Calculations on an osmium-for-zirconium substitution (Os_Zr) in monoclinic zirconium oxide (charge -3, spin 1/2, about C1 symmetry, nucleus: O with 2 Zr at 2.03 to 2.18 Å and 1 Os at 2.09 Å, 2.09 Å from the atom with the most spin) with r2SCAN on HSE06 geometries (remark: this charge is never the stable one) yield a ¹⁷O NQCC of -2.47 MHz and a site spin magnetisation (Voronoi-cell integration) of 0.013 electrons.
Calculations on a defect pair of a fluorine-for-oxygen substitution and an oxygen vacancy (F_O–V_O) in zirconium orthosilicate (space group I41/amd) (charge 0, spin 1/2, about Cs symmetry, nucleus: O with 1 Si at 1.63 Å and 2 Zr at 2.14 to 2.26 Å, 3.05 Å from the atom with the most spin, mean of 2 alike) with DD-PBE0 on HSE06 geometries (remark: this charge is never the stable one; the sign means little, as η is near 1) yield a ¹⁷O NQCC of -2.82 MHz.
Calculations on Al on Hf's site next to Ta on Hf's site in HfZrO4 (space group Pc) (polar orthorhombic phase, Hf and Zr in alternate (001) planes, charge +1, spin 1/2, about C1 symmetry, nucleus: O with 2 Hf at 2.02 to 2.22 Å and 1 Zr at 2.15 Å, 2.68 Å from the atom with the most spin) with r2SCAN on HSE06 geometries yield a ¹⁷O NQCC of 1.65 MHz and a site spin magnetisation (Voronoi-cell integration) of 0.068 electrons.
Calculations on a defect pair of a magnesium-for-aluminum substitution and an yttrium-for-aluminum substitution (Mg_Al–Y_Al) in sapphire (aluminium oxide) (charge +1, spin 1, about C1 symmetry, nucleus: O with 2 Al at 1.91 to 1.93 Å, 1 Mg at 2.00 Å, 1 Y at 2.12 Å and 1 O at 2.16 Å, 2.62 Å from the atom with the most spin) with r2SCAN on HSE06 geometries yield a ¹⁷O NQCC of -4.70 MHz and a site spin magnetisation (Voronoi-cell integration) of 0.318 electrons.
Calculations on a defect pair of a nitrogen-for-oxygen substitution and a tantalum-for-hafnium substitution (N_O–Ta_Hf) in m-hafnium dioxide (charge +1, spin 1/2, on the O site with 3 Hf at a mean 2.08 Å, about C1 symmetry, nucleus: O with 3 Hf at 2.05 to 2.13 Å, 2.79 Å from the atom with the most spin) with DD-PBE0 on HSE06 geometries (remark: this charge is never the stable one; the sign means little, as η is near 1) yield a ¹⁷O NQCC of 0.61 MHz.
With PBEsol on HSE06 geometries, we obtain for C on O's site next to Fe on Ga's site in β-Ga2O3 (space group C2/m) (charge +3, spin 2, on the Ga site with 6 O at a mean 2.00 Å and the O site with 3 Ga at a mean 1.87 Å, about Cs symmetry, nucleus: O with 1 C at 1.29 Å and 1 Ga at 1.96 Å, 2.71 Å from the atom with the most spin, mean of 2 alike) (remark: the sign means little, as η is near 1) a ¹⁷O NQCC of -7.15 MHz.
Calculations on a defect pair of a germanium-for-silicon substitution and copper in an interstitial position (Ge_Si–Cu_i) in low quartz (silicon dioxide) (charge 0, spin 1/2, about C1 symmetry, nucleus: O with 2 Si at 1.65 to 1.66 Å and 1 Cu at 1.98 Å, 1.98 Å from the atom with the most spin) with DD-PBE0 on HSE06 geometries (remark: this charge is never the stable one; the sign means little, as η is near 1) yield a ¹⁷O NQCC of 4.79 MHz.
Calculations on a technetium-for-titanium substitution (Tc_Ti) in rutile (titania) (charge +1, spin 1, about C2 symmetry, nucleus: O with 2 Ti at 1.94 Å and 1 Tc at 2.04 Å, 2.04 Å from the atom with the most spin) with r2SCAN on HSE06 geometries yield a ¹⁷O NQCC of -2.42 MHz and a site spin magnetisation (Voronoi-cell integration) of 0.024 electrons.